[r2SCAN+rVV10, from the Fermi surface] CoAl3Te (P4/nmm): average unscreened plasma frequency = 3.42 eV
[r2SCAN, from the Fermi surface] Th3In (P4122): average unscreened plasma frequency = 2.22 eV
[r2SCAN, from the Fermi surface] MgNi3Be2 (P4/mmm): average unscreened plasma frequency = 6.15 eV
[r2SCAN, from the Fermi surface] Hf2TiSb (I-42m): average unscreened plasma frequency = 1.48 eV
[r2SCAN, from the Fermi surface] LuMgIn (P-62m): average unscreened plasma frequency = 2.30 eV
[r2SCAN+rVV10, from the Fermi surface] Ba3CN3 (P6_3/m): average unscreened plasma frequency = 1.19 eV
[r2SCAN+rVV10, from the Fermi surface] Sr2PtGaGe2 (Imm2): average unscreened plasma frequency = 3.86 eV
[r2SCAN+rVV10, from the Fermi surface] PrPdIn (P-62m): average unscreened plasma frequency = 3.49 eV
[r2SCAN, from the Fermi surface] AgMo6S8 (R-3): average unscreened plasma frequency = 1.74 eV
[r2SCAN, from the Fermi surface] ScCd3 (P6_3/mmc): average unscreened plasma frequency = 4.49 eV
[r2SCAN+rVV10, from the Fermi surface] LiCaSi2 (Pnma): average unscreened plasma frequency = 2.91 eV
[r2SCAN, from the Fermi surface] AlB2-type CaGa2 (P6/mmm): average unscreened plasma frequency = 4.48 eV
[r2SCAN, from the Fermi surface] BaNiPH (P4/mmm): average unscreened plasma frequency = 3.58 eV
[r2SCAN+rVV10, from the Fermi surface] Li2PdPt (I4/mmm): average unscreened plasma frequency = 6.75 eV
[r2SCAN, from the Fermi surface] Y3Sc2Si3 (P6_3/mcm): average unscreened plasma frequency = 1.86 eV
[r2SCAN, from the Fermi surface] NbPt2 (Immm): average unscreened plasma frequency = 6.33 eV
[r2SCAN+rVV10, from the Fermi surface] LaCu4PO (P-3m1): average unscreened plasma frequency = 3.15 eV
[r2SCAN, from the Fermi surface] SrHgSi (P63/mmc): average unscreened plasma frequency = 1.79 eV
[r2SCAN+rVV10, from the Fermi surface] PtTaTe5 (Cmcm): average unscreened plasma frequency = 3.06 eV
[r2SCAN, from the Fermi surface] LaRhGe3 (I4mm): average unscreened plasma frequency = 3.97 eV
[r2SCAN+rVV10, from the Fermi surface] CaTl5PbH (P4/nmm): average unscreened plasma frequency = 4.63 eV
[r2SCAN, from the Fermi surface] Chevrel-type NaMo6S8: average unscreened plasma frequency = 1.79 eV
[r2SCAN, from the Fermi surface] CrB-type SrSi: average unscreened plasma frequency = 2.27 eV
[r2SCAN, from the Fermi surface] Ti3Rh5 (P2_1/m): average unscreened plasma frequency = 2.46 eV